WC gives AgLi3Y2Ba2 (space group I4mm) a density of electronic states g(E) within roughly 0.4 eV on either side of the Fermi level of 1.111 states/eV per atom. v2-sregTM predicts that Mg2Y6Ga3Si (space group I4mm) has a density of electronic states g(E) within roughly 0.4 eV on either side of the Fermi level of 0.656 states/eV per atom.